Within r2SCAN, Y₈Zn₂Ga (C2/m) is found to have a modulus of rigidity of 20.6 GPa, a tensile modulus of 54.5 GPa, a Poisson coefficient of 0.32, a theoretical density of 5.02 g/cm3, a bulk modulus under hydrostatic loading of 49.9 GPa and an elastic anisotropy (universal index) of 3.2.
Within r2SCAN, Nb₄Mn₃Ru (Pmmm) is found to have a calculated VBM–CBM gap of 0.0 eV.
La₂Pd₃AuSn₂ (P3m1) was studied in r2SCAN, where its distance between the nearest palladium and tin atoms equals 2.76 angstrom, its distance between the nearest gold and tin atoms equals 2.95 angstrom and its distance between the nearest lanthanum and palladium atoms equals 2.97 angstrom.
Ba₄N₂F (R3̄m) was studied in r2SCAN+rVV10, where its hyperbolic bandwidth equals 0.04 eV and its absorptive part ε2 of the interband dielectric function averaged from 800 to 2500 nm equals 1.5.
Within r2SCAN, CrNiB (C2/m) is found to have an optical dielectric constant (real part, 633 nm) of -2.4 and a dielectric loss factor ε″ at 633 nm wavelength of 31.
Within r2SCAN, IrTeSe₂ (P1) is found to have a small-sphere absorption in water over the 400–700 nm range of 9.8 μm²/μm³ and a small-sphere absorption in water over the 700–1350 nm range of 2.0 μm²/μm³.
C₆H₁₄N₄ (C2/c) was studied in r2SCAN+rVV10, where its ΔE_hull equals 200 meV atom⁻¹, its cohesive energy equals 4.16 eV per atom and its theoretical density equals 1.21 g/cm3.
LaPd₅P₂ (Immm) was studied in r2SCAN, where its per-atom electron population of the occupied La(5d) states equals 2.0, its occupied La 5d band center relative to the Fermi level equals -2.96 eV, its per-atom electron population of the occupied La(4f) states equals 0.2, its occupied La 4f band center relative to the Fermi level equals -2.31 eV, its per-atom electron population of the occupied Pd(4d) states equals 9.2 and its occupied Pd 4d band center relative to the Fermi level equals -3.36 eV.
FeIr3 (Pmmn) was studied in r2SCAN, where its per-atom electron population of the occupied Fe(3d) states equals 6.5, its occupied Fe 3d band center relative to the Fermi level equals -3.36 eV, its per-atom electron population of the occupied Ir(5d) states equals 7.9 and its occupied Ir 5d band center relative to the Fermi level equals -3.74 eV.
Within r2SCAN, ZrRhZn₄ (F4̄3m) is found to have a PDOS(EF) of zirconium 4d orbitals per eV per atom of Zr of 3.17, a PDOS(EF) of rhodium 4d orbitals per eV per atom of Rh of 1.26 and a PDOS(EF) of zinc 3d orbitals per eV per atom of Zn of 0.031.
Within r2SCAN, CaInGa₄ (P6/mmm) is found to have a per-atom electron population of the occupied Ga(4p) states of 2.2 and an occupied Ga 4p band center relative to the Fermi level of -3.44 eV.
Within r2SCAN, Ti₃CrC₂As₂ (P3m1) is found to have a total magnetic moment per atom of 0.0 μB/atom.